## monoclinic CdHgTe5Zn3(010) surface (Cm, no. 8), d_slab = 4.4 Å
HSE06 results
calculated energy band gap: 2.77 eV

## orthorhombic Ca2Na3O6Ta(001) surface (Fddd, no. 70), d_slab = 9.8 Å
HSE06 results
avg. NN distance r_NN: 2.132 Å
distance between the top and bottom atomic planes of the slab: 8.015 Å
shortest interatomic distance d_min: 1.949 Å

## orthorhombic AgGaSc (Immm, no. 71)
vdW-DF2 results
average DOS within approximately ±0.2 eV of the Fermi level: 0.757 states/eV per atom

## tetragonal FeRhTa4(101) surface (P4/mcc, no. 124), d_slab = 3.9 Å
r2SCAN results
calculated energy band gap: 0.00 eV

## TaFe4Cd (F-43m)
AM05 results
average DOS within approximately ±0.4 eV of the Fermi level: 0.807 states/eV per atom
spin polarization P close to the Fermi level: -5.72 %
maximum site-projected spin moment: 1.616 μ_B

## Au2GeSb (Pmmn), (100) surface, 12.5 Å film
PET-MAD-S 1.6 (machine-learned potential) results
γ_surf: 0.65 J/m^2

## cubic F6PdRb2(111) surface (Fm-3m, no. 225), d_slab = 19.8 Å
BEEF-vdW results
remark: doubtful: it includes the strain energy of another functional's geometry
γ_surf: 0.18 J/m^2

## Pb7S3Se2Te2 (P1)
mTASK results
calculated widest DOS gap near the Fermi level E_F: 1.363 eV
calculated E_LUMO − E_HOMO: 1.363 eV

## BaAuNiSn2 (P4/nmm), (100) surface, 4.7 Å film
HISS+SOC results
workfunction: 2.96 eV

## orthorhombic SSc3Se2(001) surface (Immm, no. 71), d_slab = 22.8 Å
LDA results
workfunction: 3.47 eV

## monoclinic As2At3PSr6 (C2/m, no. 12)
r2SCAN results
K_0: 29 GPa

## orthorhombic MgNiO3(001) surface (Pnma, no. 62), d_slab = 9.7 Å
vdW-DF3-opt1 results
E_vac − E_CBM: 6.17 eV